Simulation summary

Crystal	Symmetry	System	expt.	Functional	Result
Ba3Ti2SnO9	Cmmm	+3.38% shear strain between [010] and [100]	-	mBJ	calculated min. direct gap 3.166 eV
rutile HfO<sub>2</sub>	-	-	HfO2 (phase not stated): smallest direct gap 5.9 eV	HSE06@PBE	calculated min. direct gap 5.839 eV
hcp Ir	P63/mmc	-	Ir (Fm-3m): density 22.5 g/cm³ (given as specific gravity)	PBE	unit-cell edge length a 2.749 Å; lattice parameter c 4.456 Å; density 21.89 g/cc; average nearest-neighbor distance ⟨d<sub>NN</sub>⟩ 2.736 Å; smallest first-neighbour distance of iridium 2.736 Å; longest Ir–neighbour distance in the first coordination sphere 2.749 Å
BaSrHf2O6	P4/mmm	+1% uniaxial strain along [110]	-	PET-OMAD-S+D3(BJ) (machine-learned potential)	E(ε) − E(0) 1.041 meV per atom; applied uniaxial stress (σ > 0 for tension) 2.402 GPa
Mn1 P1 S3	C2/m	+2.25% axial strain along [010] at fixed cross-section	-	rev-vdW-DF2	magnetization M 0.00 μB/atom
Pt1 S2	P-3m1	-	-	PBE+D3(BJ)	lowest q = 0 optical phonon frequency ν<sub>opt</sub> (minus sign if imaginary) 292.5 cm^-1
Fe2SeTe	P-6m2	-	-	PBEsol	DOS near E<sub>F</sub> (about ±0.2 eV) 0.988 states/eV per atom; spin polarisation near the Fermi level -23.20 %; maximum atom-resolved spin moment 1.670 Bohr magnetons
rutile NbO<sub>2</sub>	-	-	-	LAK	DOS near E<sub>F</sub> (about ±0.2 eV) 0.454 states/eV per atom